Computed values

Task: estimate the hybrid DFT (HSE06) result for AgMgGaSe<sub>3</sub> (space group C222<sub>1</sub>, No. 20).
Answer: computed band gap 2.01 eV

Task: estimate the hybrid DFT (HSE06) result for potassium rhodanide (space group Pnma, No. 62).
Answer: computed least direct gap 5.37 eV

Task: estimate the DFT (r2SCAN) result for Zr<sub>3</sub>GaC(010) surface (space group Cmcm, No. 63) (remark: on (010), nearest to Zr).
Answer: barrier to splitting adsorbed H2O in r2SCAN 0.21 eV and transition-state energy for splitting H2O in r2SCAN -0.862 eV

Task: estimate the r2SCAN (on a learned potential's structures, which DFT didn't relax again where its forces were small, with any size correction from that potential's own relaxations) result for Ca<sub>4</sub>Ti<sub>3</sub>O<sub>10</sub> (space group Pbca, No. 61).
Answer: migration barrier for interstitial Cu along the easiest path 0.331 eV